DFT results

Calculations on orthorhombic CsPbBr3 (Cmcm) (+2.4% (010) biaxial strain) with PBEsol yield a softest optical mode frequency at q = 0 (negative if unstable) of 24.37 cm⁻¹, an orientationally averaged electronic relative permittivity ε_r,∞ of 4.332 and a long-wavelength refractive index n_∞ averaged over polarisation directions of 2.081.
Calculations on rhombohedral CdTl4Sb4Se (R3m) with PET-MAD-S 1.6 (machine-learned potential) yield a formation energy of -0.1 eV/atom.